methylated amorphous SiO2 (a model of SiOCH), with 2.8 Si-CH3 and 1.4 OH per nm², carrying the product of O-H* + MoOCl4 → O-MoOCl3* + HCl, reaction MoOCl3* + H2 → MoHOCl2* + HCl, 1.45 nm² cell, gas at 10 Pa / transition-state theory on rev-vdW-DF2//r2SCAN+rVV10 (remark: not checked against measurements; one patch of a glass that a learned potential made; the reference surface relaxed to a lower form; the slab may have a lower form) / common logarithm of the net per-site reaction rate in s⁻¹ at 150 °C, competition from other reactions ignored -11.3 / common logarithm of the net per-site reaction rate in s⁻¹ at 250 °C, competition from other reactions ignored -8.7 / common logarithm of the net per-site reaction rate in s⁻¹ at 350 °C, competition from other reactions ignored -6.9 / common logarithm of the net per-site reaction rate in s⁻¹ at 450 °C, competition from other reactions ignored -5.6
amorphous Si3N4 with 4.3×10¹⁴ cm⁻² NH2 and 4.3×10¹⁴ cm⁻² NH, reaction Mo(PhEt)2 → Mo(PhEt)* + PhEt (Mo(PhEt)2 = bis(ethylbenzene)molybdenum) at a full inhibitor layer of acetylacetone (enol) (bound by Hacac + NH2* → C5H7O2* + NH3; 3.4 per nm²), in-plane cell area 1.16 nm², pressure of the gas 10 Pa / transition-state theory on rev-vdW-DF2//r2SCAN+rVV10 (remark: not checked against measurements; from a constrained structure, not a true saddle; its edge-sharing tetrahedra may be unusually reactive; its electronic state is in doubt; one patch of a glass that a learned potential made; the final products' energy is unknown; the slab has a lower form; with estimated vibrations) / common logarithm of the net per-site reaction rate in s⁻¹ at 150 °C, competition from other reactions ignored -91.8 / common logarithm of the net per-site reaction rate in s⁻¹ at 250 °C, competition from other reactions ignored -74.9 / common logarithm of the net per-site reaction rate in s⁻¹ at 350 °C, competition from other reactions ignored -63.5
amorphous HfO2 with 6.7 OH per nm², reaction O-H* + Hf(MeCp)2Me2 → O-Hf(MeCp)2Me* + CH4 (Hf(MeCp)2Me2 = dimethylbis(methylcyclopentadienyl)hafnium) at a full inhibitor layer of butanethiol (bound by BuSH + OH* → C4H9S* + H2O; 3.3 per nm²), 1.19 nm² cell, gas at 10 Pa / transition-state theory on HSE06-D3(BJ)//r2SCAN+rVV10 (remark: not checked against measurements; a surface atom is drawn up, over an unknown barrier; an unconfirmed saddle; one patch of a glass that a learned potential made; with estimated vibrations) / common logarithm of the net per-site reaction rate in s⁻¹ at 150 °C, competition from other reactions ignored -19.7 / common logarithm of the net per-site reaction rate in s⁻¹ at 250 °C, competition from other reactions ignored -16.6 / common logarithm of the net per-site reaction rate in s⁻¹ at 350 °C, competition from other reactions ignored -14.4
bare amorphous Al2O3 substrate, reaction SiMe3(NMe2) → SiMe3* + NMe2* (SiMe3(NMe2) = (dimethylamino)trimethylsilane), in-plane cell area 1.11 nm², pressure of the gas 10 Pa / transition-state theory on ωB97M-V//r2SCAN+rVV10 (remark: r2SCAN+rVV10 missed its lab check on sticking probabilities; one patch of a glass that a learned potential made; the product can fall back, so it assumes a further step that takes 1 s) / common logarithm of the net per-site reaction rate in s⁻¹ at 150 °C, competition from other reactions ignored 4.1 / common logarithm of the net per-site reaction rate in s⁻¹ at 250 °C, competition from other reactions ignored 3.7 / common logarithm of the net per-site reaction rate in s⁻¹ at 350 °C, competition from other reactions ignored 3.0 / common logarithm of the net per-site reaction rate in s⁻¹ at 450 °C, competition from other reactions ignored 1.0
clean tungsten (110) surface, reaction Hf(NO3)4 → HfN4O12* (with its ring open) at a full inhibitor layer of aniline (bound by aniline → C6H6N* + ½ H2; 2.0 per nm²), less one molecule per cell,, in-plane cell area 1.48 nm², pressure of the gas 10 Pa / transition-state theory on optB88-vdW//r2SCAN+rVV10 (remark: not checked against measurements; an upper limit; other bonds change too; the adsorbed precursor is ionized, so this holds only at about one per cell; with estimated vibrations) / common logarithm of the net per-site reaction rate in s⁻¹ at 150 °C, competition from other reactions ignored 4.1 / common logarithm of the net per-site reaction rate in s⁻¹ at 250 °C, competition from other reactions ignored 4.0 / common logarithm of the net per-site reaction rate in s⁻¹ at 350 °C, competition from other reactions ignored 4.0
bare Ru(0001), reaction Ru(EtCp)2 → C14H17Ru* + H* (by C-H scission; Ru(EtCp)2 = bis(ethylcyclopentadienyl)ruthenium) at a full inhibitor layer of 1,2,4-triazole (bound by triazole → C2H3N3*; 3.8 per nm²), 1.57 nm² cell, gas at 10 Pa / transition-state theory on r2SCAN+rVV10 (remark: not checked against measurements; an unconfirmed saddle; assumes that the H is carried off; the inhibitors move aside, over an unknown barrier; with estimated vibrations) / common logarithm of the net per-site reaction rate in s⁻¹ at 150 °C, competition from other reactions ignored 0.0 / common logarithm of the net per-site reaction rate in s⁻¹ at 250 °C, competition from other reactions ignored -0.3 / common logarithm of the net per-site reaction rate in s⁻¹ at 350 °C, competition from other reactions ignored -0.5